Computed values

* AsBaBe2P [I4mm]: HSE volume per atom 19 A^3/atom
* AlN2Ta2V [P4/nmm]: HSE heat of formation -0.8 eV atom⁻¹
* AlPt [P4/nmm]: r²SCAN density of states within about 0.2 eV of the Fermi energy 0.253 states/eV per atom, mean carrier speed at the Fermi energy 10.76 10⁵ m/s, unscreened plasma energy averaged over polarisation directions 7.572 eV, ħω_p,ab 7.634 eV, unscreened plasma frequency along c 7.448 eV, ρ × λ (directional average) 9.813 10⁻¹⁶ Ω m²
* Co3Ga4Mn [P4/mmm], ε_[001] = +3%, uniaxial: r²SCAN average lateral strain -0.308 %
* K2NbBiO6 [Fm-3m]: HSE theoretical direct band gap 1.915 eV
* AuCuSi [F-43m]: SCAN+rVV10 density of states within about 0.2 eV of the Fermi energy 0.335 states/eV per atom, mean carrier speed at the Fermi energy 11.79 10⁵ m/s
* ordered PbGe0.5Sn0.5 [P3m1], under biaxial strain of -2.4% in the (0001) plane: r²SCAN lattice strain perpendicular to the (0001) planes 1.325 %
* Sc4SiSe3 [I4/mmm], +2% uniaxial strain along [100], other dimensions held: r²SCAN density of states within about 0.2 eV of the Fermi energy 0.422 states/eV per atom, strain energy 4.889 meV atom⁻¹, uniaxial stress (+ tensile, − compressive) 3.618 GPa
* Co2MgSi2Sr [P-3m1]: DFT-LDA volume per atom 16 A^3/atom
* CoLi2O4Sn [P2/m]: HSE heat of formation -1.8 eV atom⁻¹
* GaPd2Si [P4/mmm]: PET-OMat-S (machine-learned potential) volume per atom 15 A^3/atom
* Br4HgV [C2/m]: DFT-LDA (remark: not the ground state) theoretical band gap Eg 0.0 eV